Simulation summary

| Compound | System | Theory | Metastable (2-/3-) triple acceptor level above the valence band [eV] | Metastable (2-/3-) triple acceptor level below the conduction band [eV] |
|---|---|---|---|---|
| baddeleyite-type HfO2 | vacancy on the Hf sublattice (V_{Hf}) | HSE06 | 2.25 | 3.44 |